rev-vdW-DF2 gives Cu(acac)2 adsorbed on Al-terminated θ-CuAl2(001) precovered with 5.5 CH3 per nm² (1.83 nm² cell, acac: acetylacetonate) (remark: a bond is so stretched that an adsorbate may be little more than its pieces; the layer rearranges into a higher form than its reference, and a lower one may exist) a Cu-O bond length within the adsorbate of 1.96 Å.
rev-vdW-DF2 with HSE06 band edges predicts that $\mathrm{Ga_{Hf}}$ in zircon-type HfSiO$_4$ (μ$_i$ = μ$_i$(pure element) for every species) (remark: not checked against measurements) has a formation energy with Fermi level in mid gap of 6.45 eV and a most stable charge with Fermi level in mid gap of -1 e.
r²SCAN+rVV10 gives AlCl3 on unpassivated CoSi2(111), Si-Co-Si trilayer-terminated (intact molecule, surface coverage 0.91 nm^-2) a shortest bond from adsorbate Al to surface Co of 2.36 Å, a shortest bond from adsorbate Cl to surface Si of 2.34 Å and a largest change in Al-Cl bond length on adsorption of 0.220 Å.
r²SCAN on HSE06 geometries gives $\mathrm{As_{N}}$ in wurtzite AlN (charge +2, spin 1, about Cs symmetry, nucleus: Al with 3 N at 1.83 to 1.85 Å and 1 As at 2.37 Å, 2.37 Å from the atom with the most spin, mean of 2 alike) a quadrupole coupling eQVzz/h of ²⁷Al of 16.1 MHz and a net spin on the atom (in its Voronoi cell) of 0.069 electrons.